DFT results

amorphous HfO2 with 6.7 OH per nm², reaction HfCl4 → HfCl4* (between the inhibitors) at a full inhibitor layer of pinacolborane (bound by HBpin + H* → BC6H12O2* + H2; 3.3 per nm²), less one molecule per cell,, 1.19 nm² cell; rev-vdW-DF2//r2SCAN+rVV10 (remark: not checked against measurements; one patch of a glass that a learned potential made); reaction energy (from the separated reactants to the adsorbed products) -1.43 eV
bare TiN(100) surface, reaction ZrCp(NMe2)3 → Zr(C5H5)(NMe2)2* + NMe2* (ZrCp(NMe2)3 = (cyclopentadienyl)tris(dimethylamido)zirconium) at a full inhibitor layer of aniline (bound by aniline → C6H6N* + ½ H2; 4.5 per nm²), less one molecule per cell,, 10 Pa gas pressure, 1.78 nm² cell; transition-state theory on rev-vdW-DF2//r2SCAN+rVV10 (remark: not checked against measurements; with estimated vibrations); Arrhenius activation energy of the reaction from the adsorbed state (250 °C) 1.99 eV; log10 of the rate constant of the reaction from the adsorbed state in s⁻¹ (250 °C) -11.1; log10 of the reverse rate constant in s⁻¹ (250 °C) -5.2; log10 of the reaction probability per collision (250 °C) -24.4